Computed values

GeO4Ti in Cmmm was studied in PBE+U, where its lowest q = 0 optical phonon frequency ν_opt (minus sign if imaginary) equals 150.4 cm^-1.
Within DFT-PBEsol, HgLi2Sn in F-43m is found to have a lowest q = 0 optical phonon frequency ν_opt (minus sign if imaginary) of 108.8 cm^-1.